| crystal | symmetry | functional | result | observed |
|---|---|---|---|---|
| Ba₂PCl | Fd-3m | r²SCAN+rVV10 | density 4.06 g/cm^3; energy relative to competing phases -34 meV/atom; E_coh per atom 4.32 eV/atom | Ba2PCl (anti-α-NaFeO2 type, R-3m): density 4.01 g/cm³ |
| Ru₂AcC₂ | Fddd | r²SCAN | density 10.23 g/cm^3; energy relative to competing phases 69 meV/atom; E_coh per atom 6.35 eV/atom; density of states at the Fermi level 0.43 per eV per atom | - |
| RuAsTe | P2₁/c | r²SCAN+rVV10 | density 8.52 g/cm^3; energy relative to competing phases -51 meV/atom; E_coh per atom 4.58 eV/atom | density 8.58 g/cm³ (arsenopyrite type, 298 K, X-ray density) |
| InYF₆ | Amm2 | r²SCAN+rVV10 | density 5.87 g/cm^3; E_coh per atom 5.18 eV/atom | - |